First-principles data

B3LYP-D4/C-PCM with 12 explicit outer waters run on [MoO2Cl2(OH)]²⁻ anion in water, trigonal bipyramidal, doublet finished: average first-shell Mo–Cl distance = 2.513 Å, mean Mo=O distance = 1.751 Å, Mo–O(H) bond length (avg.) = 1.989 Å, number of hydrogen bonds accepted from the solute by outer-shell water molecules = 1, number of hydrogen bonds donated to the solute by outer-shell water molecules = 9
r2SCAN+rVV10 run on hydroxylated monoclinic ZrO2(-111) surface (4.5 bridging OH/nm²), N atom (in C12H33HfN4; bonded to 2 C and Hf; one of 2 alike) of reacted Hf(NEtMe)4 (turned into C12H33HfN4 (with H from the slab, on O and Zr)), coverage 0.75 per nm² (remark: other products may be lower) finished: bond length d(N-C) = 1.46 Å, bond length d(N-Hf) = 2.09 Å, height z (z = 0 at the top heavy atom of the adsorbate-free surface) = 3.5 Å
harmonic transition-state theory on rev-vdW-DF2 run on reaction Ti(N(CH3)2)(NH3)* → Ti(HN(CH3)2)(NH2)* on N/Ti-terminated TiN(100) (remark: this method missed its lab check on barriers) finished: log10(kf/s⁻¹) at 200 °C = 2.3, log10(kf/s⁻¹) at 300 °C = 4.3, log10(kf/s⁻¹) at 400 °C = 5.6, 300 °C reverse rate constant, log10(k/s⁻¹) = 3.8
r2SCAN run on amorphous indium-zinc oxide (1:3 In:Zn), Zn atom (bonded to 4 O; 3.99 Å from the defect) at an O vacancy holding one H (charge -1; as H on metal; the missing O was bonded to 1 In and 3 Zn; nearest metals Zn at 1.5 Å, Zn at 2.0 Å, Zn at 2.1 Å, In at 2.1 Å and In at 3.5 Å) (remark: not checked against measurements; a learned potential made the glass; it may ionize in a larger cell; metals trap two of the electrons, and in HSE06 such forms are almost never as stable as charge +1; without the cell's charged background, about 0.2 eV higher per unit of positive charge; with the core hole its sign may differ) finished: Zn 1s binding energy shift in the initial-state approximation, relative to the Zn mean in the pristine film = -0.35 eV, Zn 1s binding energy shift in the initial-state approximation, relative to the same atom without the defect = -0.20 eV
scalar-relativistic ωB97M-V run on neutral P atom interacting with a neutral Xe atom in vacuum, lowest electronic state found, relative to the separate atoms (remark: not checked against measurements) finished: interaction potential at an internuclear distance of 0.6 Å = 888.2 eV, interaction potential at an internuclear distance of 0.7 Å = 540.5 eV, interaction potential at an internuclear distance of 0.8 Å = 341.7 eV, interaction potential at an internuclear distance of 0.9 Å = 227.5 eV, interaction potential at an internuclear distance of 1 Å = 157.3 eV, interaction potential at an internuclear distance of 1.1 Å = 110.1 eV
r2SCAN-D4//ωB97X-D3(BJ) run on the gas-phase silylation MoOCl3 + SiH4 → MoO(SiH3)Cl2 + HCl (remark: not checked against measurements) finished: enthalpy change from reactants to products at 298 K = 70.6 kJ mol⁻¹
a collision-limit estimate on PBE0-D3(BJ) run on gas-phase reaction BeF2 → BeF + F (remark: not checked against measurements) finished: upper bound on log10(k∞/s⁻¹) at 200 °C = -56.6, upper bound on log10(k∞/s⁻¹) at 300 °C = -43.8, upper bound on log10(k∞/s⁻¹) at 400 °C = -34.7
RPBE run on Hf at the coincidence interface of Cu(111) with Ru(0001), one solute atom per 0.72 nm², matched at 13:12 surface cells, rotated by 16.1°, Ru strained by -2.7% and -2.7% (remark: not checked against measurements; an idealized interface, with no sites tried inside the Ru) finished: solute binding energy at the most stable site relative to a substitutional site in bulk Cu, negative if bound = -0.91 eV
DLPNO-CCSD(T)/CBS//B3LYP-D4 plus ωB97M-V/SMD solvation with no outer waters and a literature proton hydration energy run on [Zn(C2H3N3)(H2O)5]²⁺(aq) ⇌ [Zn(C2H2N3)(H2O)5]⁺(aq) + H⁺(aq), ligand, in any protonation state: 1,2,4-triazole (remark: the same calculation in ωB97M-V/SMD missed its lab check; the method's mean absolute error on like measurements is 4.4 log units) finished: dissociation constant (pKa, 25 °C) = 7.5
PBEsol run on Mo [Im-3m, #229], chlorine interstitial at a screw dislocation with Burgers vector b = 1/2⟨111⟩, Burgers vector 1/2⟨111⟩, line along ⟨111⟩, one defect per 8.1 Å of line finished: nearest-neighbor distance of Cl at the dislocation core = 2.25 Å, Löwdin Q(Cl), core site = 0.50 e, distance of the lowest-energy site from the dislocation core centre = 1.4 Å, ΔV/V (Voronoi) of its most favorable site in the clean core = 2.8 %
HSE06 (relaxed in HSE06) run on O vacancy occupied by two H in amorphous In-Ga-Zn oxide with In:Ga:Zn = 2:1:2 (remark: a learned potential made the glass; not checked against measurements) finished: SD over sites of the vacancy-filling reaction energy per H atom, H2 gas as source, charge 0 before and 0 after filling, EF = E_CBM = 0.20 eV, SD over sites of the vacancy-filling reaction energy per H atom, H2 gas as source, charge +2 before and 0 after filling, EF = E_CBM = 0.29 eV
ωB97X-D3(BJ) run on the reactant complex of the gas-phase reaction MoCl5 + Si(OH)2(OSiH3)2 → Mo(OSi(OH)(OSiH3)2)Cl4 + HCl, doublet; second reactant: a molecular model of a geminal silanol; surface modeled: silica finished: Mo-Cl internuclear distance for the bond broken in going from reactants to products = 2.29 Å, Mo-Cl Mayer bond order (bond broken by the reaction) = 1.12, H-O internuclear distance for the bond broken in going from reactants to products = 0.97 Å, H-O Mayer bond order (bond broken by the reaction) = 0.90, molybdenum–oxygen distance for the bond that the reaction forms = 2.23 Å, Mo-O MBO (bond formed on reaction) = 0.30
LDA on r2SCAN+rVV10 geometries run on a free-standing (001) film of 6 cation layers cut from polar orthorhombic (Pca21) HfO2, polar axis c, at -1.5% biaxial strain, with 1 × (OH⁻ added on the positive face and H⁺ added on the negative face) per 25 Å² cell (remark: not checked against measurements) finished: γ_surf (mean of both faces, relative to the equally strained crystal and free H2O at 0 K) = 1.38 J m⁻², energy relative to the bulk monoclinic (P21/c) phase without strain and free H2O at 0 K = 414.4 meV per cation, bulk energy difference ΔE (equally strained parent crystal minus unstrained monoclinic P21/c) = 49.7 meV per cation
PBEsol (partly with r2SCAN force constants) + T-matrix and Boltzmann transport run on beta-SiC, interstitial Cu atom, charge +1, no free-carrier scattering, 1e20 defects/cm³ (remark: the same calculation in r2SCAN missed its lab check on dopants that give free carriers; the defect's scattering is probably a little low; may not be converged in the phonon mesh) finished: κL at 200 K = 285 W/m-K, κL at 400 K = 160 W/m-K, κL at 600 K = 114 W/m-K
scalar-relativistic LDA run on an isolated pair of neutral K and Au atoms, lowest electronic state found, relative to the separate atoms (remark: not checked against measurements) finished: interaction potential at an internuclear distance of 2.2 Å = -2.113 eV, interaction potential at an internuclear distance of 2.4 Å = -2.846 eV
LAK on r2SCAN geometries run on amorphous form of InGaZnO4, Ga atom (bonded to 5 O; to 6 O without the defect; 3.40 Å from the defect) at interstitial H (charge +1; as a hydroxyl; nearest metals Zn at 2.2 Å, Zn at 2.4 Å, Zn at 2.7 Å, In at 2.7 Å and In at 2.9 Å) (remark: such values missed their lab check; a learned potential made the glass; the sign means little, as η is near 1) finished: ⁷¹Ga quadrupolar coupling constant C_Q = 16.9 MHz